baddeleyite (ZrO2), N–Mg complex (N_O–Mg_Zr), charge 0, spin 1/2, on the O site with 3 Zr at a mean 2.09 Å, about C1 symmetry, nucleus: O with 3 Zr at 2.15 to 2.22 Å and 1 Mg at 2.28 Å, 2.68 Å from the atom with the most spin by r²SCAN on HSE06 geometries (remark: in a test radical the isotropic part was over 25% off the all-electron value) -> ¹⁷O isotropic hyperfine coupling constant -8.20 MHz, uniaxial hyperfine constant b of the oxygen-17 nucleus (A∥ = a + 2b) -3.73 MHz
α-Al2O3 (#167), Cu–La complex (Cu_i–La_Al), charge +3, spin 1, about C1 symmetry, nucleus: O with 4 Al at 1.89 to 2.16 Å and 1 Cu at 1.93 Å, 1.93 Å from the atom with the most spin by r²SCAN on HSE06 geometries (remark: in a test radical the isotropic part was over 25% off the all-electron value) -> ¹⁷O isotropic hyperfine coupling constant -21.1 MHz, uniaxial hyperfine constant b of the oxygen-17 nucleus (A∥ = a + 2b) -13.8 MHz
HfO2 (Pca21), Al on Hf's site next to N on O's site, charge +1, spin 1/2, on the O site with 3 Hf at a mean 2.10 Å, about C1 symmetry, nucleus: O with 1 N at 1.41 Å and 2 Hf at 2.15 to 2.27 Å, 1.41 Å from the atom with the most spin by hybrid DFT (HSE06) (remark: the electron may be partly the host's own) -> ¹⁷O isotropic hyperfine coupling constant -7.80 MHz, uniaxial hyperfine constant b of the oxygen-17 nucleus (A∥ = a + 2b) -18.8 MHz, e²qQ/h for ¹⁷O -11.9 MHz, ηQ 0.56, net unpaired spin inside the atomic Voronoi polyhedron 0.096 electrons, s-orbital spin population in the atom's PAW sphere 0.001 electrons
HfZrO4 (Pc), F on O's site next to W on Hf's site, polar orthorhombic phase, Hf and Zr in alternate (001) planes, charge 0, spin 3/2, on the O site with 2 Hf and 1 Zr at a mean 2.11 Å, about C1 symmetry, nucleus: O with 2 Zr at 2.01 to 2.14 Å and 1 W at 2.06 Å, 2.06 Å from the atom with the most spin by hybrid DFT (HSE06) -> ¹⁷O isotropic hyperfine coupling constant -1.37 MHz, uniaxial hyperfine constant b of the oxygen-17 nucleus (A∥ = a + 2b) 2.12 MHz, net unpaired spin inside the atomic Voronoi polyhedron 0.111 electrons, p-projected spin magnetization within the atom's PAW sphere 0.022 electrons